Task: estimate the r²SCAN result for CdCN2 (R-3m) (+3.6% shear strain between [11-20] and [1-100]).
Answer: min. optical phonon freq. at Γ (imag. as negative) 183.6 cm-1, mean electronic dielectric constant ε∞ 4.145 and direction-averaged n(0) 2.036

Q: What does PET-OMat-S (machine-learned potential) give for V6Mo3MnCr2 (Cmmm) (-1.2% uniaxial strain along [010])?
A: The min. optical phonon freq. at Γ (imag. as negative) is 148.1 cm-1.

Q: What does LAK give for Ge5Si2C (P3m1)?
A: The enthalpy of formation is 0.3 eV atom⁻¹.

Q: What does r²SCAN give for Li2Ga2Se3Te (C2) (+2% biaxial strain in the (010) plane)?
A: The maximum distance from Li to its first-shell neighbors is 2.763 Å and the strain along the (010) plane normal is -2.141 %.

Q: What does DD-r²SCANH give for Ga2Al3Sb5 (Imm2)?
A: The theoretical VBM–CBM gap is 1.4 eV.

Q: What does GGA-PBEsol give for LiAuP2 (C2/m)?
A: The enthalpy of formation is -0.3 eV atom⁻¹.

Q: What does rVV10 give for SnSb2Te4 (R-3m) (-1% uniaxial strain along [1-100])?
A: The E_strain is 0.521 meV per atom and the tension-positive uniaxial stress is -0.485 GPa.

Q: What does OFR2 give for ZnY2ScC (P4/mmm)?
A: The electronic DOS in a window of about ±0.2 eV centered on the Fermi energy is 0.850 states/eV per atom.